Calculated properties

1. In2Ga3P4As (Cm), at 2 GPa: vdW-DF-cx mean electron mass 0.08 m_e
2. LiLu2FeO6 (R-3), spins 120° spiral: PBEsol mean distance to the nearest neighbour 1.918 Å